Calculated properties

| compound | space group | system | theory | remark | result |
|---|---|---|---|---|---|
| PtTa | Pmma | - | DFT (r2SCAN) | - | lattice parameter a 4.643 angstrom; cell length b 2.787 angstrom; lattice constant c 5.005 angstrom; ρ_calc 19.29 g/cm3; mean nearest-neighbour distance 2.787 angstrom |
| Pt2TaSSe5 | P3m1 | pressure: 2 GPa | DFT (r2SCAN) | - | density of electronic states g(E) within roughly 0.2 eV on either side of the Fermi level 0.272 states/eV per atom |
| VAu3Se4 | P-43m | +1.5% (110) biaxial strain | hybrid DFT (HSE06) | - | volume per atom 28.2 Å^3/atom |
| WVNbTi | F-43m | -0.75% (001) biaxial strain | r²SCAN+rVV10 | - | density of electronic states g(E) within roughly 0.2 eV on either side of the Fermi level 1.576 states/eV per atom; mean carrier speed at the Fermi energy 3.918 10⁵ m/s; ΔE vs. the undeformed cell 1.349 meV atom⁻¹; average in-plane stress (tensile positive) -1.925 GPa |
| La2Mg3Ba | P4/mmm | -1.5% strain applied along the [110] axis | DFT (r2SCAN) | - | frequency of the lowest Γ-point optical mode (negative values denote imaginary frequencies) 57.23 1/cm |
| Nb3TaC2N2 | P3m1 | - | hybrid DFT (HSE06) | - | E_form -0.77 eV atom⁻¹ |
| InAl3BN5 | R3m | - | r²SCAN+SOC | doubtful: it includes the strain energy of another functional's geometry | E_form -0.92 eV atom⁻¹ |
| VGaO4 | I41/a | - | DFT (r2SCAN) | - | electron effective mass 1.90 m₀ |
| AlNi7 | I4/mmm | +0.75% (100) biaxial strain | hybrid DFT (HSE06) | doubtful | volume per atom 11.2 Å^3/atom |
| AgCuIn2Te4 | I-4 | at 1 GPa | hybrid DFT (HSE06) | - | volume change -2.172 % |
| SnAuIrHf | I-4m2 | - | DFT (PBEsol) | - | density of electronic states g(E) within roughly 0.2 eV on either side of the Fermi level 0.364 states/eV per atom; mean carrier speed at the Fermi energy 3.033 10⁵ m/s |
| MgCdSTe | P3m1 | - | PET-OMAD-S (machine-learned potential) | - | E_form -0.73 eV atom⁻¹ |
| Si5C3 | Amm2 | - | DFT (r2SCAN) | doubtful: it relaxed to a cell whose proportions differ from the given one's by over 8% | volume per atom 12.5 Å^3/atom |
| ZnCd2 | C2/m | in the unit cell of Au2Zn | hybrid DFT (HSE06) | - | density of electronic states g(E) within roughly 0.2 eV on either side of the Fermi level 0.258 states/eV per atom; mean carrier speed at the Fermi energy 14.18 10⁵ m/s |
| Sn4SSe2Te | R3m | - | hybrid DFT (HSE06) | doubtful: the cells may differ in a second way, such as a distortion that only some of them made, so their differences needn't come from the stated change | computed minimum direct energy gap 0.355 eV; hole effective mass (harmonic mean over directions) 0.175 m₀ |
| Mg3Hg2Se5 | R3m | - | r²SCAN+rVV10 | - | volume per atom 27.2 Å^3/atom |
| Ca2Rh3Li | R-3m | - | DFT (r2SCAN) | - | frequency of the lowest Γ-point optical mode (negative values denote imaginary frequencies) 99.93 1/cm |
| Zn3PCl2I | Pm | - | DFT (r2SCAN) | - | E_form -0.88 eV atom⁻¹ |
| Cd2Be3S3Se2 | R3m | - | DFT (PBEsol) | - | K0 68 GPa |
| ordered AlP0.75As0.25 | P-4m2 | -1% (001) biaxial strain | PBEsol on HSE06 bands + SOC | doubtful | 300 K electron mobility averaged over x, y and z 685.8 cm2/V·s; electron drift mobility at 300 K, perpendicular to the strain plane 876.0 cm2/V·s; one-third of the trace of the hole mobility tensor at 300 K 175.3 cm2/V·s; average hole mobility in the strained plane at 300 K 194.1 cm2/V·s; μp normal to the strained plane at 300 K 137.8 cm2/V·s |
| AlMoTaTi3 | I4/mmm | - | hybrid DFT (HSE06) | - | volume per atom 16.5 Å^3/atom |
| TaHf2Se4Te2 | P3m1 | - | v2-sregTM | - | density of electronic states g(E) within roughly 0.2 eV on either side of the Fermi level 0.372 states/eV per atom |
| LiCuPt2 | Pmmm | in the unit cell of Pt2CuZn | DFT (PBEsol) | - | density of electronic states g(E) within roughly 0.2 eV on either side of the Fermi level 0.822 states/eV per atom; mean carrier speed at the Fermi energy 3.605 10⁵ m/s; direction-averaged Drude plasma frequency 6.013 eV; direction-averaged ρλ 8.230 10⁻¹⁶ Ω m² |
| Ni2ScSi2 | I4/mmm | - | HISS | - | density of electronic states g(E) within roughly 0.2 eV on either side of the Fermi level 0.402 states/eV per atom |